Computed values

monoclinic HfO<sub>2</sub> [#14], P<sub>O</sub> center, O site with CN = 3, charge q = +1, P off-site after optimization, akin to a close interstitial–vacancy pair, carrier scattering excluded, defect conc. 1E20/cm³, directional avg. | PBEsol (partly with r²SCAN force constants) + T-matrix and Boltzmann transport (remark: the same calculation in r2SCAN missed its lab check on dopants that give free carriers; the defect's scattering is probably a little low; the host's anharmonic force constants fit less well than usual) | lattice thermal conductivity (T = 300 K, boundary mean free path Λ<sub>b</sub> = 20 nm) 4.41 W/(m K) | lattice thermal conductivity (T = 300 K, boundary mean free path Λ<sub>b</sub> = 100 nm) 6.42 W/(m K) | lattice thermal conductivity (T = 300 K, boundary mean free path Λ<sub>b</sub> = 1000 nm) 8.76 W/(m K)
amorphous InZnO_x (In/Zn = 2/1), O atom (bonded to 3 In and 1 Zn; 2.97 Å from the defect) at interstitial H (charge -1; as a hydroxyl; nearest metals In at 2.4 Å, In at 2.7 Å, In at 2.7 Å, In at 2.8 Å and Zn at 2.8 Å) | LAK on r²SCAN geometries (remark: such values missed their lab check; a learned potential made the glass; the structure isn't a minimum in HSE06; it may ionize in a larger cell; metals trap two of the electrons, and in HSE06 such forms are almost never as stable as charge +1) | C_Q (e²qQ/h) of ¹⁷O -1.69 MHz
InP (indium phosphide), (H<sub>i</sub>–O<sub>P</sub>) defect complex, +1 charge state, S = 1/2, near-C3v symmetry | DD-PBE0 on HSE06 geometries (remark: this charge is never the stable one) | integrated spin density summed over all H sites 0.24 electrons | integrated spin density summed over all In sites 0.37 electrons | integrated spin density summed over all O sites 0.06 electrons | integrated spin density summed over all P sites 0.33 electrons
zinc-blende GaP [F-43m], Cd on Ga's site | r²SCAN | net atomic charge of Cd from Bader analysis, defect charge state 0 0.58 e | net atomic charge of Cd from Bader analysis, defect charge state -1 0.57 e
HfZrO4 [Cmmm], Pt on Zr's site | DD-RSH-CAM | nearest-neighbour Pt–O distance, charge state -2 2.20 Å | distance of the Pt atom from the lattice site, charge -2 0.00 Å | nearest-neighbour Pt–O distance, charge state -4 1.97 Å | distance of the Pt atom from the lattice site, charge -4 1.33 Å
HfO<sub>2</sub>/SiO<sub>2</sub>/(001) Si heterostructure, added O atom (bonded to 2 Si at 1.58 to 1.63 Å with an angle of 151°; 3.1 Å into the amorphous SiO2 from the SiO2/HfO2 interface nearest the channel's upper face) at interstitial O (charge -2; 3.1 Å into the amorphous SiO2 from the SiO2/HfO2 interface nearest the channel's upper face) in a stack | r²SCAN ΔSCF on HSE06 geometries (remark: atoms' shifts narrowly missed their lab check; one small model of the interface; includes a wider rearrangement of the stack; atoms move off their sites) | O 1s binding energy shift with respect to the average peak position within the amorphous SiO<sub>2</sub> on top of the channel without the defect -0.43 eV
cerium-doped HfO<sub>2</sub>, orthorhombic, space group Pbcn (No. 60), 6.25% cation-site doping, film constrained in plane to the (001) net of the polar phase, biaxially strained by +1%, own lowest-energy orientation, alloy modeled by one Hf<sub>30</sub>Ce<sub>2</sub>O<sub>64</sub> SQS | HSE06 on r²SCAN+rVV10 geometries (remark: not checked against measurements) | E<sub>HOMO</sub> − E<sub>HOMO</sub>(polar Pca2_1 film), anion-aligned -0.26 eV | conduction band minimum relative to that of the polar Pca21 film (aligned at the anions) -0.21 eV
(110)-oriented MgF<sub>2</sub> surface, ligand transfer F* + AlCl(CH3)2 → CH3* + AlFCl(CH3), which hands CH3 to a top Mg atom (originally bonded to 5 F), 1.58 nm² slab cell | transition-state theory on HSE06-D3(BJ)//r²SCAN+rVV10 (remark: r2SCAN+rVV10 missed its lab check on barriers; a higher saddle may lie on the way; a lower path may exist; the barrier may be largely the molecule's release from another site; the products lie above the transition state; the saddle may be that of another motion) | log10(k/s⁻¹) from the adsorbed state at 150 °C -7.0 | log10(k/s⁻¹) from the adsorbed state at 250 °C -3.3 | log10(k/s⁻¹) from the adsorbed state at 350 °C -0.8
SiO<sub>2</sub>/4H-SiC (polar faces), C atom (bonded to 3 Si at 1.84 to 1.90 Å and 1 Sb at 2.14 Å; bonded to the added Sb; 1.4 Å into the 4H-SiC from the interface at the Si face (0001) of 4H-SiC) at a Si dangling bond (backed by three C) with Sb in place of the Si (charge 0; 0.3 Å into the 4H-SiC from the interface at the Si face (0001) of 4H-SiC) in a stack | r²SCAN ΔSCF on HSE06 geometries (remark: atoms' shifts narrowly missed their lab check; one small model of the interface) | C 1s binding energy minus its average over interior sites of the 4H-SiC without the defect -0.06 eV
gas-phase dissociation SiF2(OSiMe3) → SiF2 + OSiMe3 | CCSD(T)//ωB97X-D3(BJ) (remark: not checked against measurements) | bond dissociation energy at 0 K 3.76 eV
initially bare α-quartz SiO2(0001), closed by siloxane bridges, after replacing 1.4 O per nm² by S, 1.44 nm² cell | r²SCAN+rVV10 | N<sub>broken</sub> (back bonds, per cell) 0
rutile SnO<sub>2</sub> [#136], Cu<sub>Sn</sub> center, spin magnetic moments of 4 and 3 μB in charge states +1 and 0, respectively, metastable in charge state 0 | HSE (remark: the spin is unsure; such barriers missed their lab check, and real ones can be far lower) | classical h⁺ capture barrier (CCD curve crossing, q<sub>initial</sub> = 0) 0.09 eV